O(2×1)/Mo(110) with threefold-hollow adsorption at θ_O = 0.5, reacted SiH2(NHtBu)2 (split into C8H21N2Si (on O) and H (on Mo)), coverage 0.55 per nm² by r2SCAN on r2SCAN+rVV10 geometries (remark: other products may be lower) => surface work function in the presence of the adsorbate 4.15 eV
bare W(110), intact adsorbed SiMe3(NEt2), coverage 0.88 per nm² by r2SCAN on r2SCAN+rVV10 geometries => surface work function in the presence of the adsorbate 3.37 eV
bare Pt(111) slab, reacted ClF3 (split into ClF (on Pt) and 2 × F (on Pt)), coverage 0.94 per nm² by r2SCAN on r2SCAN+rVV10 geometries (remark: other products may be lower) => surface work function in the presence of the adsorbate 6.33 eV
clean TiN(100) slab, intact adsorbed SiH2, coverage 0.86 per nm² by r2SCAN on r2SCAN+rVV10 geometries => surface work function in the presence of the adsorbate 3.17 eV
bare Rh(111), intact adsorbed WOCl4, coverage 1.01 per nm² by r2SCAN on r2SCAN+rVV10 geometries (remark: partly dissociated, with a bond stretched by over 18%; at best metastable, as a reacted form is lower) => surface work function in the presence of the adsorbate 5.48 eV
clean c-TaN(100) with a distorted structure, intact adsorbed hexafluorobutadiene, coverage 0.65 per nm² by r2SCAN on r2SCAN+rVV10 geometries (remark: the thin slab distorts; the surface is metastable, as it has a lower form; at best metastable, as a reacted form is lower) => surface work function in the presence of the adsorbate 4.04 eV
bare Co(0001) slab, intact adsorbed CoCp2, coverage 1.19 per nm² by r2SCAN on r2SCAN+rVV10 geometries (remark: partly dissociated, with a bond stretched by over 18%; at best metastable, as a reacted form is lower) => surface work function in the presence of the adsorbate 3.62 eV
bare Ru(0001) slab, intact adsorbed ZnMe2, coverage 0.99 per nm² by r2SCAN on r2SCAN+rVV10 geometries (remark: at best metastable, as a reacted form is lower) => surface work function in the presence of the adsorbate 4.36 eV
clean (010) face of orthorhombic NiSi (Pnma, shortest axis b), reacted Pt(MeCp)Me3 (split into C2H6Pt (on Ni and Si), C6H7 (on Ni and Si) and CH3 (on Si)), coverage 0.89 per nm² by r2SCAN on r2SCAN+rVV10 geometries (remark: the thin slab distorts; the surface is metastable, as it has a lower form; other products may be lower) => surface work function in the presence of the adsorbate 3.97 eV